Calculated properties

compound & symmetry & system & method & electron affinity [eV] \\
\hline
silver platinum fluoride AgPtF$_6$ & #2 & (112) facet, F termination above F and 4 F, from the bulk band edges & HSE06 & 7.2 \\
α-Mg2P2O7 & P21/c & (010) surface, ending in Mg over Mg and 2 O, from the bulk band edges & HSE06 & 0.3 \\
Na2SO4·8H2O & P-1 & (111) surface, ending in half a plane of O2H2 over NaH2, from the bulk band edges & HSE06 & 1.0 \\
gallium vanadium molybdenum oxide Ga$_2$VMoO$_6$ & #15 & (100) facet, Ga termination above O, from the bulk band edges & HSE06 & 3.6 \\
strontium tin oxide SrSnO$_3$ & #74 & (011) facet, half a layer of O termination above Sn, from the bulk band edges & r²SCAN & 5.0 \\
C3H6N7NaO2 & C2/c & (11-2) surface, ending in H (out of Na2H6) over H2O (out of CH2NO2), N (out of HN2), N, C (out of CN2), CN, 2 N (out of CN2), HN (out of HN2), CHNO2 (out of CH2NO2) and Na2H6, from the bulk band edges & HSE06 & 1.8 \\
Cu2MgSiTe4(001) surface & I-42m & terminated by half a plane of Cu over 2 Te, from the bulk band edges & r²SCAN+rVV10 & 3.7 \\
lanthanum gold antimonide La$_3$Au$_3$Sb$_4$ & #220 & (110) facet, half a layer of Sb termination above LaAu, from the bulk band edges & HSE06 & 4.0 \\